First-principles data

Sn2Ru5Si (No. 139) was studied in DFT (PBEsol) (remark: doubtful), where its density of states within about 0.4 eV of the Fermi level equals 0.825 states/eV per atom, its spin polarisation near the Fermi level equals -7.52 %, its shear modulus (Hill average) equals 50.40 GPa, its Young's modulus (Hill average) equals 140.5 GPa, its highest zone-centre vibration of the computed cell equals 307.5 cm⁻¹ and its largest spin moment on one atom equals 0.734 μB.